First-principles data

rev-vdW-DF2 predicts that the band of the C-H stretch of CH bonded to three Si (one mode per cell) at the reacting site before the step Cl* + H* → HCl(g) (at the two atoms of one dimer (Si-Cl and C-H)) on otherwise clean Si(001)-2×1 (2.4 nm² cell) has an average length of the stretching bonds of 1.110 angstrom. HSE gives an iridium-for-magnesium substitution in sellaite (magnesium fluoride) a spectral width of the emission at T = 300 K (h⁺ capture, initial q = 0) of 0.97 eV. LDA on r²SCAN+rVV10 geometries gives a polar o-phase (Pca21) ZrO2 (011) film with 8 layers of metal ions and vacuum on both sides (P ∥ c, OH⁻(ads) on the P+ face and H⁺(ads) on the P− face, 2 of each per 38 Å² cell) (remark: not checked against measurements; includes the effect of the field from its faces' net charge; the bare film is only metastable; it may have no barrier to the lower form; only metastable) a total-energy change per pair of compensating surface charges, relative to the bare film, with H2O consumed (negative if favored) of -2.078 eV. optB86b-vdW on r²SCAN geometries gives Ru migration by the vacancy mechanism in NbAl3 (space group I4/mmm) (starting from Ru on Al's site and a vacancy of Al, whose lowest pair has Ru moved to Nb's site) (remark: not checked against measurements; the host rearranges differently round the pair and the lone vacancy) an impurity–vacancy binding energy (positive if attractive) of -0.09 eV. r²SCAN gives Nb migration by the vacancy mechanism in ScAl (space group Pm-3m) (on Al's site, paired with a vacancy of Al) a net atomic charge of Nb from Bader analysis, lowest-energy state of -0.98 e, a μ(Nb) in the lowest-energy state of 0 μB, a relaxation volume in the lowest-energy state of 3.3 Å^3, a shortest Nb-Sc distance in the lowest-energy state of 2.92 angstrom and a shortest Nb-Al distance in the lowest-energy state of 3.24 angstrom. HSE06 on r²SCAN geometries predicts that 3C-SiC:Tl (F-43m, [Tl] = 3.0×10²¹ cm⁻³, 6.25% of C sites) (non-SOC calculation, ordered array of neutral impurities, host at its undoped r2SCAN lattice constants) (remark: not checked against measurements; the conduction band edge is ill-defined) has an energy shift on doping of the lowest component of the split conduction band minimum of -0.858 eV, a lowest-sublevel spectral weight of the split conduction band minimum (CBM) of 27 %, a ΔE_C on doping, 2nd-lowest sublevel of the split edge of 0.421 eV and a Bloch spectral weight of the next-to-lowest level of the split CB edge of 61 %. r²SCAN+rVV10//rev-vdW-DF2 predicts that Ir(C2H4)2Cp adsorbed on Ir(211) precovered with 7.7 NH per nm² (supercell area of 1.82 nm²) (remark: the same calculation in rev-vdW-DF2 missed its lab check on clean surfaces) has a formation energy (against Ir(C2H4)2Cp(g)) of -1.78 eV and a ΔΔE_ads vs. clean surface (positive = weaker binding) of 3.85 eV. ωB97X-D3(BJ) predicts that the exchange reaction SiH2F2(g) + AlH3(g) → SiH3F(g) + AlH2F(g) has a newly formed Si–H bond distance in product 1 of 1.48 angstrom, a Si-H Mayer BO (bond formed, product 1) of 0.95, a Hirshfeld atomic charge of silicon in product 1 of 0.43 e, an interatomic distance R(Al-F) of the newly created bond in the second product of 1.66 angstrom, a Mayer bond index for the Al-F bond formed in the second product of 1.08 and a Hirshfeld charge at the Al center of the second product of 0.61 e. DD-PBE0 on r²SCAN geometries gives interstitial Co in amorphous Ge2As3Se5 (charge q = 0, average of all cells) (remark: not checked against measurements; a learned potential made the glass; the guest binds to a flaw of the glass in some cells; charge or spin leaves the guest in some cells; an electronic state is unsure; a lower path may be missing) an overall barrier to travel 10 Å from the most stable position of 1.23 eV. GGA-PBEsol predicts that diffusion of the pair of substitutional Si and a vacancy on Ta sites along the (10-13) twin boundary in WC-type TaN (remark: not checked against measurements) has an activation energy for migration along [1-210] of 2.51 eV and an activation energy for migration along [30-3-2] of 6.30 eV. r²SCAN gives a defect pair of a sulfur-for-oxygen substitution and a sulfur-for-oxygen substitution in alpha-quartz silica (space group No. 154) (charge-state-specific ground-state geometry) (remark: depends on the cell's size; not checked against measurements) a relaxation volume of the defect with charge +2, electron chemical potential at the VBM of 16.9 Å^3, a defect relaxation volume in charge state +2 at E_F = E_CBM of 46.7 Å^3, a ∂E^f/∂ε_biax, (001) plane, tensile ε > 0, q = +2, E_F = VBM of -113 meV/%, a strain derivative of the defect formation energy for uniaxial stress along [100] (tensile strain positive), charge state +2, E_F at the VBM, minimum over defect orientations of -54 meV/% and a maximum strain derivative of the defect formation energy over orientations, uniaxial tension along [100], charge state +2, Fermi level at the VBM of -33 meV/%. HSE06 on r²SCAN geometries gives an In atom (bonded to 6 O; 2.13 Å from the defect) at an O vacancy with one H 4.2 Å away (charge -1; as H on metal; the missing O was bonded to 4 Zn; the metals nearest to the vacant site are Zn at 1.5 Å, Zn at 1.7 Å, In at 2.1 Å, Zn at 2.7 Å and Zn at 3.3 Å) in amorphous phase of In-Ga-Zn-O with 1:1:4 cation stoichiometry (remark: such values missed their lab check, which had only other elements; a learned potential made the glass; it may ionize in a larger cell; metals trap two of the electrons, and in HSE06 such forms are almost never as stable as charge +1) a C_Q(¹¹⁵In) of 300 MHz. ωB97M-V/SMD//B3LYP-D4 predicts that the HF-assisted H2O2 oxidation of the Si-Si bond of the Si model cluster SiH(SiH3)F-SiH3 in aqueous solution (stepwise oxidation mechanism, with 3 additional explicit waters, etchant as a preformed complex at 1 M) (remark: this method missed its lab check) has a Δ‡G at 25 °C (greatest increase from the reactants or any preceding local minimum) of 81.2 kJ mol⁻¹ and a per-bond log10 TST rate (rate in s⁻¹) for 1 M preassociated etchant at T = 25 °C of -1.4. RPBE-D3//r²SCAN+rVV10 gives Hf(NEtMe)4 adsorbed on fluorinated bixbyite In2O3(111), with 3.4 bridging F per nm² (coverage 0.56 per nm², intact) (remark: not checked against measurements; a bond of the surface opens) an electronic adsorption energy ΔE_ads, exothermic negative of -2.11 eV. HSE06 on r²SCAN geometries gives an O atom (bonded to 1 Ga and 3 Zn at 1.88 to 2.01 Å) in amorphous ternary oxide containing gallium and zinc in a mole ratio of 1 to 5 (defect-free quenched configuration #7) (remark: such values missed their lab check; a learned potential made the glass) an oxygen-17 quadrupolar coupling C_Q of 1.49 MHz. r²SCAN on HSE06 geometries gives a defect pair of a substitutional magnesium dopant and a substitutional sulfur dopant in diamond (carbon) (charge -1, spin 1/2, about Cs symmetry, nucleus: C with 3 C at 1.52 to 1.54 Å and 1 S at 1.71 Å, 1.71 Å from the atom with the most spin, mean of 2 alike) (remark: this charge is never the stable one; probably depends on the cell's size; in a test radical the isotropic part was over 25% off the all-electron value) an isotropic ¹³C hyperfine coupling constant of 29.9 MHz and a ¹³C anisotropic hyperfine parameter b (A∥ = a + 2b) of 0.85 MHz.